First-principles data

* WC-type TaN: RPBE + Boltzmann transport (remark: the same calculation in r2SCAN missed its lab check) phonon-limited electrical resistivity along a at 673 K 70.7 μΩ·cm, electron-phonon resistivity at 673 K along [001] 122 μΩ·cm, orientationally averaged phonon-limited resistivity at 673 K 82.2 μΩ·cm
* aqueous conversion of [Co(CHO2)(H2O)5]⁺ (octahedral, quartet, ligand bound by 1 carboxyl O) to [Co(CHO2)(H2O)4]⁺ (octahedral, quartet, ligand bound by 2 carboxyl O), balanced by liquid water; ligand, in any protonation state: formate: LC-ωPBE-D3(BJ)/SMD//B3LYP-D4 with no outer waters (remark: not checked against measurements) standard free energy change ΔG° at 25 °C 0.5 kJ mol⁻¹